First-principles data

Task: estimate the rev-vdW-DF2 result for Al(CH$_3$)I* → Al(CH$_3$)* + I* on the Al-terminated D0₂₃ ZrAl$_3$(110) surface (remark: this method missed its lab check; no saddle was found on the path; the top lies below the separated reactants or products).
Answer: energy of the proposed path's top above the adsorbed reactant -0.05 eV